Calculated properties

NbW₄V₅ (P4/mmm, no. 123) by DFT-LDA (remark: doubtful) → density of states within about 0.2 eV of the Fermi level 0.932 states/eV per atom
Cr₇Ga₃ (C2/m, no. 12) by DFT (PBEsol) (remark: doubtful) → density of states within about 0.2 eV of the Fermi level 0.541 states/eV per atom, spin polarisation near the Fermi level -12.96 %, shear modulus (Hill average) 81.09 GPa, Young's modulus (Hill average) 206.1 GPa, largest spin moment on one atom 1.833 μB, Poisson's ratio (Hill average) 0.271